Simulation summary

## LuWO4 (P2/c)
PBEsol results
energy of formation: -2.71 eV/atom

## HfZr2NbN4 (R-3m), carbon substitutional on nitrogen (next to 3 Hf and 3 Zr), dopant: C, 6.25%
HSE06 results
density of states within about 0.4 eV of the Fermi level: 0.242 states/eV per atom

## (010) MgSc5Se6 surface (C2/m), thickness t = 17.2 Å
HSE06 results
work function: 3.01 eV

## Mg14NiSn (P-6m2)
HSE06 results
density of states within about 0.4 eV of the Fermi level: 0.310 states/eV per atom

## Ba2AgCu (P2_1/m)
MS-B86bl results
remark: doubtful: it includes the strain energy of another functional's geometry
energy of formation: -0.10 eV/atom

## (001) HfCrAl4 surface (Pmma), thickness t = 19.7 Å
PBEsol results
density of states within about 0.2 eV of the Fermi level: 0.607 states/eV per atom
spin polarisation near the Fermi level: -5.88 %
largest spin moment on one atom: 2.087 μB

## ScCoSn4 (Fmmm), neutral antisite scandium on the tin sublattice (site 2 of 2), simulation box of 24 atoms
HSE06 results
density of states within about 0.4 eV of the Fermi level: 0.379 states/eV per atom

## B4PAsSb2 (I-42m), neutral boron vacancy, 32-atom supercell, elemental reference states
PBEsol results
remark: doubtful
defect formation energy: 1.21 eV

## Sc3Cu4Si4 (C2/m), lead substitutional on silicon (3-fold site), 1 of 12 replaced
LDA results
density of states within about 0.4 eV of the Fermi level: 0.271 states/eV per atom

## (110) CsTiSeS2 surface (P-1), thickness t = 10.3 Å
r²SCAN results
ionization energy: 4.11 eV

## Zn7Al (I4/mmm)
PBEsol results
volume: 14.4 Å³/atom

## (10-10) Ti2Co3Ge surface (P6_3/mmc), thickness t = 8.3 Å
PBEsol results
work function: 4.24 eV

## BaAgAsTe3 (P2_1/m), lanthanum substitutional on barium, 1 of 4 replaced
r²SCAN+SOC results
calculated gap between filled and empty levels: 0.000 eV

## IrRhZnSn (F-43m)
MACE-MPA-0 (machine-learned potential) results
energy of formation: -0.33 eV/atom

## Ta3ZnC2 (P63/mmc), B substituting for C, 1 in 16
r²SCAN results
substitution energy: 0.14 eV

## TiPdIn (P-62m)
SevenNet-l3i5 (machine-learned potential) results
shear modulus (Hill average): 19.61 GPa
Young's modulus (Hill average): 55.85 GPa
elastic constant C11: 169.8 GPa
elastic constant C12: 142.6 GPa
elastic constant C13: 102.8 GPa
elastic constant C33: 120.1 GPa

## (100) ordered Hf0.5Ti0.5Ni surface (P2_1/m), thickness t = 4.7 Å
r²SCAN results
mean distance to the nearest neighbour: 2.530 Å
distance between the film's outermost nuclei: 2.579 Å
shortest distance between two atoms: 2.492 Å

## Zn4Al, (10-11) surface slab, film thickness ~10 Å, {733}-oriented with respect to the parent cubic axes
r²SCAN results
work function: 4.24 eV

## Cs2MgCdP2 (P-4m2), neutral cesium self-interstitial, 24-atom supercell, elemental reference states
LDA results
remark: doubtful: it includes the strain energy of another functional's geometry
defect formation energy: 2.46 eV

## (010) WCo5Pt6 surface (Cmmm), thickness t = 17.0 Å
r²SCAN results
net moment: 0.86 μB/atom

## (110) B4CO4 surface (I-4), thickness t = 12.1 Å
HISS results
ionization energy: 8.58 eV

## Pt2Ag3 (R-3m), (10-11) surface, 4.8 Å film
EAM (force field) results
surface energy: 1.64 J/m2

## AgIn (P6/mmm), neutral indium vacancy (site 1 of 2), simulation box of 36 atoms
HSE06 results
density of states within about 0.4 eV of the Fermi level: 0.297 states/eV per atom

## C40 chromium disilicide, cobalt substitutional on silicon, 1 of 18 replaced
SCAN results
net spin moment of the cell: 4.999 μB
largest spin moment on one atom: 1.383 μB

## Li3CeAs2 (P-3m1)
PBEsol results
volume: 17.8 Å³/atom

## (110) La2PdGa surface (P4/mmm), thickness t = 10.3 Å
PBEsol results
surface energy: 0.88 J/m2

## Bi5SbSe3Te6 (Cm)
PET-OMAD-S+D3(BJ) (machine-learned potential) results
bulk modulus: 44 GPa

## In3GaAs4 (Pm), P substituting for As (site 4 of 4), 1 in 16
PBEsol results
substitution energy: -0.04 eV

## AgAuAl2O4 (P-6m2)
HSE12s results
calculated smallest direct gap: 2.921 eV

## Ti4Ru (R-3m), (10-10) surface, 6.4 Å film
HSE03 results
remark: doubtful: it includes the strain energy of another functional's geometry
surface energy: 2.55 J/m2

## (0001) D024 ZrPt3 surface, thickness t = 6.9 Å
PBEsol results
density of states within about 0.2 eV of the Fermi level: 0.621 states/eV per atom

## Ga2V2O7 (C2/m)
PBEsol results
shear modulus (Hill average): 55.97 GPa
Young's modulus (Hill average): 150.2 GPa
largest spin moment on one atom: 0.758 μB
Poisson's ratio (Hill average): 0.342
longitudinal speed of sound in a polycrystal: 7.104 km/s
transverse speed of sound in a polycrystal: 3.480 km/s